DFT results

With LAK + Landauer transport, we obtain for the Σ35 (513)[11-2] symmetric tilt grain boundary in bcc W (remark: the same calculation in r2SCAN missed its lab check) a specific resistance of 1.54 fΩ m², a mean electron reflection probability of 53.0 % and a Landauer conductance per area of 0.3436 ×10¹⁵ S/m².

Calculations on the Σ11 (441)/(-2-25)[1-10] asymmetric tilt grain boundary in fcc Ir with r2SCAN + Landauer transport (remark: this method missed its lab check; may not be converged) yield a specific resistance of 0.589 fΩ m², a mean electron reflection probability (incident from the (441) grain) of 53.9 %, a mean electron reflection probability (incident from the (-2-25) grain) of 54.5 % and a Landauer conductance per area of 0.9212 ×10¹⁵ S/m².